Q: What does ωB97X-D3(BJ) give for gaseous SbHF⁺ (singlet, cation of: fluorohydridoantimony)?
A: The zero-point vibrational energy is 0.216 eV.

Q: What does ωB97X-D3(BJ) give for gaseous SbH2(tBu)⁺ (doublet, cation of: (tert-butyl)dihydridoantimony)?
A: The zero-point vibrational energy is 3.668 eV.

Task: estimate the ωB97X-D3(BJ) result for gaseous Re(NH2) (name: amidorhenium).
Answer: zero-point vibrational energy 0.650 eV

Q: What does ωB97X-D3(BJ) give for gaseous Cu(allyl)⁻ (doublet, rearranged, anion of: (allyl)copper)?
A: The zero-point vibrational energy is 1.847 eV.

Q: What does ωB97X-D3(BJ) give for gaseous SrCl⁻ (singlet, anion of: strontium monochloride)?
A: The zero-point vibrational energy is 0.016 eV and the vibrational frequency (harmonic) is 261 cm^-1.

Q: What does ωB97X-D3(BJ) give for gaseous SnF(OH)⁻ (doublet, anion of: fluoro(hydroxo)tin)?
A: The zero-point vibrational energy is 0.370 eV.

Q: What does ωB97X-D3(BJ) give for gaseous TiCp2Cl2⁺ (doublet, cation of: dichlorobis(cyclopentadienyl)titanium)?
A: The zero-point vibrational energy is 4.731 eV.

Task: estimate the ωB97X-D3(BJ) result for gaseous AlCl2(NH3) (name: amminedichloroaluminium).
Answer: zero-point vibrational energy 1.149 eV, lowest harmonic vibrational frequency 96 cm^-1 and maximum harmonic vibrational wavenumber 3607 cm^-1

Task: estimate the ωB97X-D3(BJ) result for gaseous In(tBu)3 (name: tris(tert-butyl)indium).
Answer: zero-point vibrational energy 9.894 eV

Q: What does ωB97X-D3(BJ) give for gaseous P(NCO)3 (name: tris(isocyanato)phosphine)?
A: The zero-point vibrational energy is 1.168 eV.

Q: What does ωB97X-D3(BJ) give for gaseous IrCl4⁻ (triplet, anion of: iridium tetrachloride)?
A: The zero-point vibrational energy is 0.130 eV, the lowest harmonic vibrational frequency is 26 cm^-1 and the maximum harmonic vibrational wavenumber is 371 cm^-1.

Task: estimate the ωB97X-D3(BJ) result for gaseous CuCp(CO)⁻ (doublet, anion of: carbonyl(cyclopentadienyl)copper) (remark: the ion is at best metastable).
Answer: zero-point vibrational energy 2.393 eV

Q: What does ωB97X-D3(BJ) give for gaseous RuOF3 (name: trifluorooxoruthenium)?
A: The zero-point vibrational energy is 0.252 eV, the lowest harmonic vibrational frequency is 96 cm^-1 and the maximum harmonic vibrational wavenumber is 1100 cm^-1.

Task: estimate the ωB97X-D3(BJ) result for gaseous PO2F (name: fluorodioxophosphorus).
Answer: zero-point vibrational energy 0.309 eV

Q: What does ωB97X-D3(BJ) give for gaseous PF5⁺ (doublet, in loosely held pieces, cation of: phosphorus pentafluoride)?
A: The zero-point vibrational energy is 0.407 eV, the lowest harmonic vibrational frequency is 28 cm^-1 and the maximum harmonic vibrational wavenumber is 1182 cm^-1.

Q: What does ωB97X-D3(BJ) give for gaseous TaHCl4⁺ (doublet, cation of: tetrachlorohydridotantalum)?
A: The zero-point vibrational energy is 0.231 eV, the lowest harmonic vibrational frequency is 109 cm^-1 and the maximum harmonic vibrational wavenumber is 558 cm^-1.

Q: What does ωB97X-D3(BJ) give for gaseous Al(SiMe3)Cl2⁻ (doublet, anion of: dichloro(trimethylsilyl)aluminium)?
A: The zero-point vibrational energy is 3.104 eV.

Task: estimate the ωB97X-D3(BJ) result for gaseous Ti(NEtMe)4⁺ (doublet, cation of: tetrakis(ethylmethylamido)titanium).
Answer: zero-point vibrational energy 12.119 eV

Q: What does ωB97X-D3(BJ) give for gaseous B(SH) (name: (sulfanyl)boron)?
A: The zero-point vibrational energy is 0.253 eV.

Task: estimate the ωB97X-D3(BJ) result for gaseous IrH(PF3)⁻ (doublet, anion of: hydrido(trifluorophosphine)iridium).
Answer: zero-point vibrational energy 0.437 eV, lowest harmonic vibrational frequency 122 cm^-1 and maximum harmonic vibrational wavenumber 1771 cm^-1

Q: What does ωB97X-D3(BJ) give for gaseous BMe2(NEtMe)⁺ (doublet, cation of: (ethylmethylamino)dimethylborane)?
A: The zero-point vibrational energy is 5.101 eV.

Q: What does ωB97X-D3(BJ) give for gaseous Te(SH)⁺ (triplet, cation of: (sulfanyl)tellurium) (remark: a ground state's spin is unsure)?
A: The zero-point vibrational energy is 0.241 eV.

Task: estimate the ωB97X-D3(BJ) result for gaseous ZrCpF (name: (cyclopentadienyl)fluorozirconium).
Answer: zero-point vibrational energy 2.326 eV

Task: estimate the ωB97X-D3(BJ) result for gaseous RuCl2⁻ (quartet, anion of: ruthenium dichloride).
Answer: zero-point vibrational energy 0.049 eV

Q: What does ωB97X-D3(BJ) give for gaseous MoCl3(NCMe)2⁺ (triplet, cation of: bis(acetonitrile)trichloromolybdenum)?
A: The zero-point vibrational energy is 2.711 eV.

Task: estimate the ωB97X-D3(BJ) result for gaseous SnMeF3 (name: trifluoro(methyl)tin).
Answer: zero-point vibrational energy 1.159 eV, lowest harmonic vibrational frequency 51 cm^-1 and maximum harmonic vibrational wavenumber 3202 cm^-1

Task: estimate the ωB97X-D3(BJ) result for gaseous HfCp2(NH2)2 (name: diamidobis(cyclopentadienyl)hafnium).
Answer: zero-point vibrational energy 6.014 eV

Task: estimate the ωB97X-D3(BJ) result for gaseous SiF(OH)⁺ (doublet, cation of: fluoro(hydroxo)silicon).
Answer: zero-point vibrational energy 0.447 eV

Task: estimate the ωB97X-D3(BJ) result for gaseous LuOCl⁻ (doublet, anion of: chlorooxolutetium).
Answer: zero-point vibrational energy 0.074 eV

Q: What does ωB97X-D3(BJ) give for gaseous MoH(CO) (name: carbonylhydridomolybdenum)?
A: The zero-point vibrational energy is 0.318 eV, the lowest harmonic vibrational frequency is 130 cm^-1 and the maximum harmonic vibrational wavenumber is 2153 cm^-1.

Task: estimate the ωB97X-D3(BJ) result for gaseous Se(NMe2) (name: (dimethylamido)selenium).
Answer: zero-point vibrational energy 2.243 eV

Task: estimate the ωB97X-D3(BJ) result for gaseous SbH2(SiH3)⁺ (doublet, cation of: dihydrido(silyl)antimony).
Answer: zero-point vibrational energy 1.049 eV, lowest harmonic vibrational frequency 82 cm^-1 and maximum harmonic vibrational wavenumber 2345 cm^-1